Calculated properties

crystal  space group  method  result
hexagonal ZrTiInN  P6₃mc  DFT (r2SCAN)  crystallographic density Dx 7.01 g/cc; energy relative to competing phases 29 meV/atom; atomization energy per atom 5.58 eV atom⁻¹; DOS at the Fermi level 0.46 per eV per atom
ZnCoF6  R-3  r²SCAN+U  crystallographic density Dx 4.40 g/cc; energy relative to competing phases -30 meV/atom
monoclinic SrPbGeO₅  C2/c  DFT (r2SCAN)  crystallographic density Dx 6.46 g/cc; energy relative to competing phases -15 meV/atom; atomization energy per atom 4.79 eV atom⁻¹
Ca2PbSnTe4  P4/mmm  r²SCAN+rVV10  crystallographic density Dx 5.83 g/cc; energy relative to competing phases 9 meV/atom; atomization energy per atom 3.77 eV atom⁻¹
rhombohedral TaV₂C₂  R3̄m  DFT (r2SCAN)  crystallographic density Dx 9.21 g/cc; energy relative to competing phases 65 meV/atom; atomization energy per atom 7.08 eV atom⁻¹; DOS at the Fermi level 0.49 per eV per atom
Mg2BiN  R-3m  r²SCANh  crystallographic density Dx 6.46 g/cc; energy relative to competing phases 31 meV/atom
orthorhombic VPO₄  Cmcm  r²SCAN+U  crystallographic density Dx 3.75 g/cc; energy relative to competing phases -46 meV/atom
monoclinic Cu₂CdSiSeS₃  Cm  r²SCAN+rVV10  crystallographic density Dx 4.69 g/cc; energy relative to competing phases 12 meV/atom; atomization energy per atom 3.88 eV atom⁻¹
orthorhombic ScTi₂Pb  Cmcm  DFT (r2SCAN)  crystallographic density Dx 6.87 g/cc; energy relative to competing phases -14 meV/atom; atomization energy per atom 4.38 eV atom⁻¹; DOS at the Fermi level 0.53 per eV per atom
YScSe3  Pnma  DFT (r2SCAN)  crystallographic density Dx 5.07 g/cc; energy relative to competing phases 22 meV/atom; atomization energy per atom 5.21 eV atom⁻¹
orthorhombic Sr₂Au₃Bi  Pmmn  DFT (r2SCAN)  crystallographic density Dx 9.78 g/cc; energy relative to competing phases 43 meV/atom; atomization energy per atom 3.47 eV atom⁻¹; DOS at the Fermi level 0.30 per eV per atom
tetragonal Ag₂BeGeSe₄  I4̄  DFT (r2SCAN)  crystallographic density Dx 5.53 g/cc; energy relative to competing phases 7 meV/atom; atomization energy per atom 3.35 eV atom⁻¹